Computed values

SevenNet-0 (machine-learned potential) predicts that a neutral niobium vacancy in Mo2Nb (No. 164) (27-atom cell, Mo-rich growth conditions) has a formation energy of 2.25 eV.

PBE+D3(BJ) predicts that a neutral molybdenum vacancy in ordered W0.5Mo0.5Se2 (No. 187) (pure-element reservoirs, 24-atom supercell) has a formation energy of 5.28 eV.

DFT-LDA predicts that a neutral arsenic vacancy (3-fold site) in a sheet of As2Se3 (30-atom cell, Se-rich growth conditions) has a formation energy of 1.79 eV.

r2SCAN meta-GGA gives a neutral oxygen vacancy (site 2 of 2) in CdNa2SiO4 (No. 20) (pure-element reservoirs, 32-atom supercell) a formation energy of 4.71 eV.

PBE+D3(BJ) predicts that a neutral oxygen vacancy (next to 2 Si and 1 Sn) in ordered Sn0.5Si0.5O2 (No. 113) (pure-element reservoirs, 24-atom supercell) (remark: doubtful: it includes the strain energy of another functional's geometry) has a formation energy of 3.81 eV.

SevenNet-l3i5 (machine-learned potential) predicts that a neutral zirconium antisite on the hafnium site (site 1 of 2) in ordered Hf0.75Zr0.25O2 (No. 121) (pure-element reservoirs, 24-atom supercell) has a formation energy of 0.61 eV.

r2SCAN meta-GGA gives a neutral lanthanum vacancy in AuLa (No. 63) (La-rich chemical potentials, 24 atoms per supercell, biaxial ε∥ = -0.5% in (001)) a formation energy of 2.61 eV.

rev-vdW-DF2 predicts that a neutral W-on-Se antisite (site 2 of 3) in NbWSSe3 (P3m1) (24-atom cell, from the pure elements) has a formation energy of 5.05 eV.